amorphous InGaZnO4, O atom (bonded to 2 In, 1 Ga and 1 Zn; 3.80 Å from the defect) at interstitial H (charge -1; as H on metal; nearest metals Zn at 1.7 Å, Zn at 1.8 Å, In at 2.2 Å, Zn at 2.5 Å and In at 3.2 Å)
functional: r2SCAN meta-GGA
remark: not checked against measurements; a learned potential made the glass; usually not the lowest form at this charge; without the cell's charged background, about 0.2 eV higher per unit of positive charge; with the core hole its sign may differ
initial-state oxygen 1s core-electron binding energy minus its mean value in the film without defects: 0.30 eV
O 1s BE shift (initial state only, same atom, defective minus pristine): -0.07 eV